1. BiHO₆Se₂ (space group Cc): r2SCAN shifted to the HSE06 gap with spin–orbit coupling E_onset (direct absorption, α = 1/μm) 4.30 eV, computed blueshift of the absorption onset from the bandgap 0.18 eV, E_onset (direct absorption, α = 10/μm) 4.56 eV, direct contribution to the absorption coefficient at 589 nm 0.00 per μm, ideal solar cell efficiency for a 0.5 μm thick absorber with direct absorption only 0.0 %
2. GaNd₄S₉Sb (space group Aea2): DFT-r2SCAN number of electrons in occupied 5d states per Nd atom 1.8, number of electrons in occupied 4s states per Ga atom 1.0, mean energy of the filled gallium 4s states measured from the valence band edge -7.28 eV, number of electrons in occupied 4p states per Ga atom 1.6, number of electrons in occupied 5s states per Sb atom 1.8, mean energy of the filled antimony 5s states measured from the valence band edge -8.02 eV
3. Cu₂F₇Rb₂Tl (space group I4/mmm): DFT-r2SCAN mean atomic volume 15.4 Å^3/atom
4. O₄SSn (space group Pnma): r2SCAN+rVV10 elastic constant C44 16.1 GPa, elastic constant C55 14.4 GPa, elastic constant C66 16.3 GPa
5. Al₇Zn₃ (space group C2/m): DFT-r2SCAN free-carrier plasma energy without interband screening 11.00 eV, lowest bare plasma energy over all polarisations 10.68 eV, lowest plasmon excitation energy 15.60 eV, localized surface plasmon resonance quality factor −ε_1/ε_2 at 633 nm 0.83, α_s (opaque sample) 11 %, visible transmittance T_vis at a film thickness of 10 nm 7 %
6. F₄KMn (space group P2₁/c): r2SCAN+U shifted to the HSE06 gap E_onset (direct absorption, α = 1/μm) 3.73 eV, computed blueshift of the absorption onset from the bandgap 0.01 eV, E_onset (direct absorption, α = 10/μm) 4.17 eV, direct contribution to the absorption coefficient at 589 nm 0.00 per μm, ideal solar cell efficiency for a 0.5 μm thick absorber with direct absorption only 0.5 %
7. AuCaGa₂Pd (space group I4̄m2): DFT-r2SCAN plasma frequency 5.90 eV, Fermi-surface rms average of v_F 8.05 ×10⁵ m/s, resistivity–mean free path product (ρλ) 11.7 ×10⁻¹⁶ Ω m², minimum plasma frequency 5.71 eV, ω_p,max 5.99 eV, resistivity–mean free path product along the best axis 11.0 ×10⁻¹⁶ Ω m²
8. In₂Pt₂RhZnZr₃ (space group Amm2): DFT-r2SCAN imaginary dielectric function ε_2 (interband only) at 3 eV 17, imaginary dielectric function ε_2 (interband only) at 5 eV 9.6
9. ordered Ba₀.₅Ca₀.₅LaIn₂ (space group R3̄m): DFT-r2SCAN number of electrons in occupied 5p states per Ba atom 5.9, centre of gravity of the occupied Ba 5p states with respect to the Fermi energy -13.64 eV, number of electrons in occupied 5d states per La atom 2.2, centre of gravity of the occupied La 5d states with respect to the Fermi energy -1.90 eV, number of electrons in occupied 4f states per La atom 0.2, centre of gravity of the occupied La 4f states with respect to the Fermi energy -0.80 eV
10. Cl₅Mn₃O (space group P1̄): r2SCAN+U+rVV10 formation energy per atom -1.55 eV per atom
11. AuIrTi (space group Cmcm): DFT-r2SCAN average QTAIM charge of Ti 1.56 e, average QTAIM charge of Ir -1.16 e, average QTAIM charge of Au -0.40 e
12. AgLi₂Se₄U (space group P2/m): DFT-r2SCAN minimum Li–Se interatomic distance 2.70 Å, minimum U–Se interatomic distance 2.71 Å, minimum Ag–Se interatomic distance 2.72 Å